{"compound": "β-Si₃N₄(0001) surface with 6.0 NH₂ groups and 6.0 NH groups per nm²", "system": "etch step (*N)2(*NH)GeF + HCl(g) → (*N)2GeClF···*NH2 (HCl adding across the Ge-N back bond (to *NH); Ge in place of the reacting Si atom), 1.50 nm² cell", "method": "RPBE//r2SCAN+rVV10", "remark": "not checked against measurements; a proton is already shared or passed in the adsorbed state", "pre-reaction adsorption energy (negative = favorable) [eV]": -0.53}
{"compound": "H-passivated Ge(001)-(2×1)", "system": "reaction SiH2Cl2(g) + H* → SiHCl2* + H2(g) (exchange with a surface group; the two bonds swap partners) at a surface Ge atom, 2.56 nm² cell", "method": "ωB97M-V//r2SCAN+rVV10", "remark": "not checked against measurements", "adsorption energy prior to reaction, negative for binding [eV]": -0.34, "E_rxn (separated products vs. separated reactants) [eV]": -0.42, "energy of reaction from isolated reactants to adsorbed products, before any product desorbs [eV]": -0.53, "desorption energy E_des (gaseous product) [eV]": 0.11}
{"compound": "H-covered Si(001)-(2×1) with rebonded SB step edges, apart from the reacting sites", "system": "reaction SiH2Cl2(g) → SiHCl2* + H* (dissociative adsorption) at two neighbouring rebonded atoms at a step's foot (bare Ge and bare Ge), 4.73 nm² cell", "method": "RPBE//r2SCAN+rVV10", "remark": "not checked against measurements", "adsorption energy prior to reaction, negative for binding [eV]": 0.17, "ΔE_rxn from the separated reactants to the product [eV]": -1.35}
{"compound": "hydroxylated m-HfO₂(-111) (2.3 terminal OH nm⁻², 2.3 bridging OH nm⁻²)", "system": "reaction O-H* + Mo(NtBu)2(NMe2)2 → O-Mo(NtBu)2(NMe2)* + HNMe2 (first ligand exchange), 1.31 nm² cell", "method": "rev-vdW-DF2//r2SCAN+rVV10", "remark": "not checked against measurements", "adsorption energy prior to reaction, negative for binding [eV]": -1.50, "E_rxn (separated products vs. separated reactants) [eV]": -0.96, "E_rxn at the most stable site found (separated products vs. separated reactants) [eV]": -2.20, "energy of reaction from isolated reactants to adsorbed products, before any product desorbs [eV]": -1.73, "desorption energy E_des (gaseous product) [eV]": 0.77}
{"compound": "pristine anatase TiO₂(101)", "system": "etch step SF4(g) → F (on 1 Ti) + SF3 (on 1 O) (SF4 breaking its S-F bond), 1.16 nm² cell", "method": "rev-vdW-DF2//r2SCAN+rVV10", "remark": "not checked against measurements", "pre-reaction adsorption energy (negative = favorable) [eV]": -0.95, "reaction energy ΔE_r (product relative to isolated reactants) [eV]": -0.91}
{"compound": "α-AlF₃(01-12) at the pentacoordinated surface site", "system": "ligand transfer F* + SiCl2(CH3)2 → Cl* + SiFCl(CH3)2, which hands Cl to a top Al atom (originally bonded to 5 F), 1.92 nm² cell", "method": "RPBE//r2SCAN+rVV10", "remark": "not checked against measurements", "pre-reaction adsorption energy, negative for a bound state [eV]": 0.09, "energy of reaction from the isolated reactants to the adsorbed products, without desorption [eV]": 0.43}
{"compound": "clean Si(001)-2×1 with +3.0% in-plane biaxial strain", "system": "reaction SiH4(g) → SiH3* + H* (dissociative adsorption) at the two atoms of one dimer (bare Si and bare Si), 2.51 nm² cell", "method": "r2SCAN+rVV10", "remark": "not checked against measurements", "adsorption energy prior to reaction, negative for binding [eV]": -0.40, "ΔE_rxn from the separated reactants to the product [eV]": -2.34}
{"compound": "TiN(111), with a full layer of O in the places of the next N, and H on one O in three", "system": "etch step *Ti + *OH + HF(g) → *Ti-F + H2O(g) (HF turning OH into H2O), 0.93 nm² cell", "method": "RPBE//r2SCAN+rVV10", "remark": "not checked against measurements", "pre-reaction adsorption energy, negative for a bound state [eV]": -0.35, "reaction energy at infinite separation of both reactants and products [eV]": -0.23, "energy of reaction from the isolated reactants to the adsorbed products, without desorption [eV]": -0.49, "desorption energy of the product molecule [eV]": 0.26}